Computed values

Within r²SCAN, the F-decorated V_O near the interface between SiO2 and GaN(1-100) (a-SiO2 side of interface 1, d = 0.7 Å) (remark: one site in one model; one charge is only metastable; the same calculation in HSE06 missed its lab check) is found to have a transition level above valence band of GaN (+1/0) of 2.91 eV, a transition level above valence band of GaN (+1/-1) of 2.82 eV and a transition level above valence band of GaN (0/-1) of 2.73 eV.
A Sn_Al center in alpha-Al2O3 in R-3c, #167 (total magnetic moment 1 μB for q = 0 and 0 μB for q = -1) was studied in DD-r²SCAN (remark: one charge is never the lowest (negative U)), where its transition level above valence band (0/-1) equals 6.95 eV and its transition level below conduction band (0/-1) equals 3.20 eV.
gaseous MoF3Cl2 (name: dichlorotrifluoromolybdenum) was studied in binary-encounter-Bethe (BEB) theory on G0W0 levels//ωB97X-D3(BJ) (remark: not checked against measurements), where its total electron-impact ionization cross section at 12 eV equals 0.0911 Å², its total electron-impact ionization cross section at 15 eV equals 1.06 Å², its total electron-impact ionization cross section at 20 eV equals 3.81 Å², its total electron-impact ionization cross section at 30 eV equals 8.26 Å², its total electron-impact ionization cross section at 50 eV equals 12.4 Å² and its total electron-impact ionization cross section at 70 eV equals 13.7 Å².
Within DLPNO-CCSD(T)/CBS//B3LYP-D4 plus ωB97M-V/SMD solvation, aqueous-phase Si–H scission by OH⁻ in the Si(SiH3)3-H cluster model of Si (1 M etchant, no further explicit water, associative path) (remark: this method missed its lab check; the change with temperature is unreliable; with so few waters the barrier may be far off) is found to have a log10 of the Eyring rate per bond in s⁻¹ (80 °C, 1 mol/L of etchant) of 6.2.
Within PW6B95-D3(BJ)//ωB97X-D3(BJ), the gas-phase abstraction reaction of Ta(CH3O)5 with NH2 to give Ta(CH3O)4(HCHO) and NH3 (remark: the same calculation in ωB97M-V missed its lab check on activation energies) is found to have an activation enthalpy at 298 K (from separated reactants, doublet path) of -36.2 kJ/mol.
Within HSE06, intermetallic CaCu9Cd2 in P4/mbm, #127 (at the r2SCAN equilibrium geometry) is found to have a ballistic conductance per area (across the (001) plane) of 0.613 ×10¹⁵ S/m², a ballistic conductance per area (across the (100) plane) of 0.708 ×10¹⁵ S/m², a ballistic conductance per area (across the (110) plane) of 0.691 ×10¹⁵ S/m², a ballistic conductance per area (across the (101) plane) of 0.645 ×10¹⁵ S/m² and a ballistic conductance per area (across the (111) plane) of 0.670 ×10¹⁵ S/m².
Within r²SCAN+rVV10//rev-vdW-DF2, CH3NCH2 adsorbed on C-precovered (8.9 nm⁻²) Si-terminated Mo3Si(110) (surface cell area 1.35 nm²) (remark: the same calculation in rev-vdW-DF2 missed its lab check on clean surfaces; the surface itself rearranges; may include a further rebuilding of the surface) is found to have an adsorption energy (negative if bound) of -1.61 eV and a change in adsorption energy from the clean surface (positive if weaker) of 0.13 eV.
A neutral Sb atom on N's site in clean GaN(0001)-(2×2) surface with Ga adatoms (1.05 nm² surface cell) was studied in r²SCAN+rVV10 (remark: a structure isn't fully relaxed; includes a rearrangement of the surface; its electronic state is in doubt), where its mean length of the Sb atom's bonds to the host (in the second atomic layer) equals 2.59 Å.
Within RPBE//r²SCAN+rVV10, the reaction Sn(acnac)3* + F* → Sn vacancy + SnF(acnac)3(g) (acnac = 4-iminopent-2-en-2-olate) at a top Sn atom (originally bonded to 5 O and 1 F) on fluorinated rutile SnO2(110), with 9.3 F per nm² (1.29 nm² cell) (remark: not checked against measurements; a state may be metastable; crowded by its periodic images; sensitive to the slab's thickness) is found to have a desorption energy of the etch product of -0.24 eV.
Within r²SCAN, H interstitial in amorphous In-Mg-Zn-O (In:Mg:Zn = 3:1:2) (charge state -1, H forms a hydroxyl on an O with three In neighbours (2.13, 2.32, 2.51 Å), nearest other O 1.81 Å from H) (remark: a learned potential made the glass; this method's wavenumbers just missed their lab check) is found to have a harmonic O-H stretch wavenumber of 3282 cm-1, a O-H bond length of 0.988 Å and a Bader charge of H of 0.61 e.
An O atom (bonded to 2 In and 1 Zn; 3.33 Å from the defect) at an O vacancy (charge +2; the missing O was bonded to 4 Zn; nearest metals Zn at 2.5 Å, Zn at 2.6 Å, Zn at 2.6 Å, Zn at 2.9 Å and Zn at 3.0 Å) in amorphous InGaZnO_x (In/Ga/Zn molar ratio 5/1/6) was studied in LAK on r²SCAN geometries (remark: such values missed their lab check; a learned potential made the glass), where its quadrupole coupling C_Q of ¹⁷O equals 4.45 MHz.
Within optB88-vdW//rev-vdW-DF2, the elementary step Rh(CH2CHCH2)(CO)2* + O* → Rh(CH2CHCH2)(CO)* + CO2* on Rh(100) (remark: this method puts whole depositions too far uphill) is found to have a reaction energy (each species adsorbed separately) of 0.44 eV.
the reaction Ni(CH2CHCH2)(Cp)* → Ni(cyclo[CCHCHCHCH])(CH2CHCH2)* + H* on Al/Ni-terminated NiAl(110) precovered with 10.7 H per nm² (surface cell area 0.94 nm²) was studied in r²SCAN+rVV10//rev-vdW-DF2 (remark: the same calculation in rev-vdW-DF2 missed its lab check on clean surfaces' barriers), where its activation barrier from the adsorbed reactant equals 1.14 eV, its energy of the transition state relative to the gas-phase reactant equals 0.53 eV and its energy of the transition state less that on the clean surface, both relative to the gas equals 0.51 eV.
Within HSE06 on r²SCAN geometries, an O atom (bonded to 2 In and 2 Ga; 3.39 Å from the defect) at an O vacancy holding two H (charge +2; as one H on metal and a hydroxyl; the missing O was bonded to 4 In; nearest metals In at 2.1 Å, In at 2.5 Å, In at 2.6 Å, In at 3.1 Å and In at 3.7 Å) in amorphous InGaZnO_x (In/Ga/Zn molar ratio 3/1/1) (remark: such values missed their lab check; a learned potential made the glass; the sign means little, as η is near 1) is found to have a quadrupole coupling C_Q of ¹⁷O of 1.37 MHz.
Ag at the Σ13 (31-40)[0001] symmetric tilt grain boundary in hcp Ru (area per solute atom of 0.83 nm²) was studied in r²SCAN (remark: only its sign was checked against measurements; the host has moments that may be an artifact), where its Rice-Wang change in the work of separation per solute atom (negative if embrittling) (solute at its most stable site on either fracture surface) equals -1.35 eV and its change in the work of separation per area (solute at its most stable site on either fracture surface) equals -0.26 J/m².
Within r²SCAN ΔSCF, a Ga atom (with a share of the trapped electrons; neighbours O at 1.89, 1.89 and 1.95 Å; nearest metal In at 2.88 Å; 1.5 Å from the defect) at an O vacancy (charge 0; the missing O was bonded to 3 In and 1 Ga; nearest metals Ga at 1.5 Å, In at 2.2 Å, In at 2.2 Å, In at 2.8 Å and In at 3.6 Å) in amorphous InGaZnO_x (In/Ga/Zn molar ratio 10/1/1) (remark: not checked against measurements; a learned potential made the glass; the structure isn't a minimum in HSE06; includes a lasting rearrangement of the glass) is found to have a core-level Ga 2p binding-energy shift (relative to its element's mean in the defect-free film) of -0.47 eV.
amorphous InGaZnO_x (In/Ga/Zn molar ratio 1/2/1) (undefected) was studied in LAK on r²SCAN geometries (remark: such values missed their lab check; a learned potential made the glass), where its mean size of the quadrupole coupling C_Q of ⁶⁷Zn (highest of 8 quenched samples) equals 27.0 MHz, its scatter (1σ) of the mean size of the quadrupole coupling C_Q of ⁶⁷Zn (over 8 quenched samples) equals 2.7 MHz, its mean size of the quadrupole coupling C_Q of ⁷¹Ga (mean over 8 quenched samples) equals 16.4 MHz, its mean size of the quadrupole coupling C_Q of ⁷¹Ga (lowest of 8 quenched samples) equals 14.4 MHz, its mean size of the quadrupole coupling C_Q of ⁷¹Ga (highest of 8 quenched samples) equals 17.7 MHz and its scatter (1σ) of the mean size of the quadrupole coupling C_Q of ⁷¹Ga (over 8 quenched samples) equals 1.2 MHz.
An isolated [111] nanowire with a diameter of 0.63 nm, made of TiN (titanium nitride) in Fm-3m, #225 (periodic Ti12N12 cell of 24 atoms, current parallel to the wire, at 300 K) was studied in PBEsol on rescaled r²SCAN geometries (remark: not checked against measurements), where its ballistic conductance (Fermi level shifted by -0.2 eV) equals 1.35 G₀, its ballistic conductance (Fermi level shifted by -0.1 eV) equals 1.15 G₀, its ballistic conductance (Fermi level shifted by +0.1 eV) equals 1.86 G₀ and its ballistic conductance (Fermi level shifted by +0.2 eV) equals 1.52 G₀.
Within r²SCAN+rVV10, the reaction Si-H* + Zr(NEtMe)4 → Si-NEtMe* + ZrH(NEtMe)3 (ligand's swap with surface hydrogen) on H/Si(100)-(2×1) with one H at each end of every dimer (1.18 nm² supercell) is found to have a zero-point correction to the adsorption energy before reaction of 0.00 eV and a zero-point correction to the reaction energy (from the separated reactants to the separated products) of -0.02 eV.
gaseous Ga(MeCp) (name: (methylcyclopentadienyl)gallium) was studied in binary-encounter-Bethe (BEB) theory on G0W0 levels//ωB97X-D3(BJ) (remark: this method missed its lab check), where its peak total electron-impact ionization cross section equals 18.4 Å².
An In atom (bonded to 6 O; 3.31 Å from the defect) at an O vacancy holding one H (charge +1; as H on metal; the missing O was bonded to 2 In and 1 Ga; nearest metals Ga at 1.7 Å, In at 2.2 Å, In at 2.3 Å, In at 3.6 Å and In at 3.7 Å) in amorphous In-Ga oxide (In:Ga = 1:1) was studied in r²SCAN (remark: such values missed their lab check, which had only other elements; a learned potential made the glass), where its quadrupole coupling C_Q of ¹¹⁵In equals 201 MHz and its field-gradient asymmetry η equals 0.51.
The band of the O-H stretch of hydrogen-bonded OH bonded to Si (the lower in wavenumber of 2 such; one mode per cell) at the reacting site after the step O-H* + SiMe3(OEt) → O-SiMe2(OEt)* + CH4 on (101) surface of α-cristobalite SiO2 with 4.9 Q³ silanols/nm² (cell area 1.6 nm²) was studied in rev-vdW-DF2 (remark: the product may have lower forms), where its mean length of the stretching bonds equals 0.991 Å.
Within LAK on r²SCAN geometries, an O atom (bonded to 4 In; 3.69 Å from the defect) at an O vacancy holding one H (charge +1; as H on metal; the missing O was bonded to 2 In and 1 Ga; nearest metals Ga at 1.9 Å, In at 2.1 Å, In at 2.7 Å, In at 3.3 Å and In at 3.5 Å) in amorphous In-Ga oxide (In:Ga = 2:1) (remark: such values missed their lab check; a learned potential made the glass; the sign means little, as η is near 1) is found to have a quadrupole coupling C_Q of ¹⁷O of -1.76 MHz.
Within LC-ωPBE-D3(BJ)/SMD//B3LYP-D4, the hydrolytic cleavage of the Si–O bond in aqueous Si(OH)3-OH (in neat water with 6 additional explicit waters, associative route) (remark: this method missed its lab check; in ωB97M-V/SMD it lies below a neighboring minimum, so is no barrier from that side) is found to have a Gibbs energy of the first transition state relative to the separated reactants (Si-O forms and H transfer, 25 °C) of 68.7 kJ/mol.
Within r²SCAN on HSE06 geometries, the N_B–V_B complex in hexagonal BN (at the measured lattice, charge 0, spin 1/2, about Cs symmetry, nucleus: B with 3 N at 1.40 to 1.46 Å, 2.84 Å from the atom with the most spin) (remark: in a test radical the isotropic part was over 25% off the all-electron value) is found to have an isotropic ¹¹B hyperfine coupling a of -11.9 MHz and an axial ¹¹B hyperfine coupling b (A∥ = a + 2b) of 2.68 MHz.
the reaction Al(CH3CH(CH2)CH3)2* → Al(CH3CH(CH2)CH3)* + CH3CH(CH2)CH3* on Al/Ru-terminated RuAl(110) was studied in rev-vdW-DF2, where its Al-C distance in the transition state (breaking bond) equals 2.50 Å, its magnitude of the transition state's imaginary frequency (rigid slab) equals 53 cm-1, its net Bader charge on the adsorbate in the transition state equals 0.70 e and its zero-point correction to the forward barrier equals 0.01 eV.
Within PBEsol on HSE06 geometries, an O vacancy (charge +2; 2.0 Å into the amorphous SiO2 from the interface; nearest its centre are O at 1.9 Å, O at 2.5 Å and Si at 2.6 Å) in a stack of amorphous SiO2 with a monoclinic HfO2(001) overlayer (remark: atoms' shifts narrowly missed their lab check; one small model of the interface; atoms move off their sites) is found to have an initial-state O 1s binding-energy shift caused by the defect (one atom 1.9 Å from the defect's centre) of 0.56 eV, an initial-state O 1s binding-energy shift caused by the defect (one atom 2.5 Å from the defect's centre) of 1.79 eV, an initial-state Si 2p binding-energy shift caused by the defect (one atom 2.6 Å from the defect's centre) of 0.84 eV, an initial-state O 1s binding-energy shift caused by the defect (one atom 3.0 Å from the defect's centre, the lower in value of 2 sorts there) of 0.11 eV, an initial-state O 1s binding-energy shift caused by the defect (one atom 3.0 Å from the defect's centre, the higher in value of 2 sorts there) of 1.28 eV and an initial-state O 1s binding-energy shift caused by the defect (one atom 3.1 Å from the defect's centre) of 1.50 eV.
Within r²SCAN, a Zn_Si center in 4H-SiC in P63mc, #186 (at a hexagonal (h) Si lattice site, total spin moment 3 μB in the +1 charge state and 2 μB in the 0 charge state) (remark: the spin is unsure; one charge would lose its carrier to a band) is found to have a mass-weighted displacement ΔQ between the charge states (+1/0) of 0.75 amu^½ Å and a largest displacement of an atom between the charge states (+1/0) of 0.07 Å.
The reaction Sb(CH3)3(g) → Sb(CH3)2* + CH3* (dissociative adsorption; Sb(CH3)2 goes to the Ge adatom and CH3 to the Ge rest atom) at an adatom and the nearest rest atom (bare Ge and bare Ge) on unpassivated Ge(111)-2×2 surface with germanium adatoms (1.66 nm² surface cell) was studied in r²SCAN+rVV10 (remark: not checked against measurements), where its adsorption energy before reaction (negative if bound) equals -0.83 eV and its reaction energy (from the separated reactants to the product) equals -1.64 eV.
Within r²SCAN, a He_i center in cubic Sc2O3 (in the most stable geometry along its diffusion pathway) (remark: not checked against measurements) is found to have a lowest principal value of the elastic dipole (positive if it expands the crystal) (charge 0) of 2.5 eV, a middle principal value of the elastic dipole (positive if it expands the crystal) (charge 0) of 3.1 eV and a highest principal value of the elastic dipole (positive if it expands the crystal) (charge 0) of 3.1 eV.
The etch step (*Ge)2(*GeH)Si(OH) + HF(g) + H2O(g) → (*Ge)(*GeH)SiF(OH) + *GeH + H2O(g) (HF breaking the Si-Ge back bond, with H2O as the proton's relay) on Si0.5Ge0.5(100) with Si–OH and Ge–H on every dimer, alternating between the two sides of the row (site: Si, initial bonds: O 1.66 Å, Ge 2.39 Å, Ge 2.39 Å, Ge 2.46 Å, bond broken: 2.39 Å, cell area: 1.22 nm²) was studied in transition-state theory on r²SCAN+rVV10 (remark: this method missed its lab check on barriers; a lower path may exist; one random arrangement of the alloy), where its log10 of the rate constant of crossing the barrier in s⁻¹ (from the adsorbed state, 25 °C) equals -12.3, its log10 of the rate constant of crossing the barrier in s⁻¹ (from the adsorbed state, 250 °C) equals -1.8 and its log10 of the rate constant of crossing the barrier in s⁻¹ (from the adsorbed state, 600 °C) equals 3.9.
Within r²SCAN, S on Zn's site in zinc-blende ZnS in F-43m (net spin 1 μB at charge +1 and 0 μB at charge 0) (remark: this method missed its lab check) is found to have a transition level above valence band (+1/0) of 0.29 eV and a transition level below conduction band (+1/0) of 2.42 eV.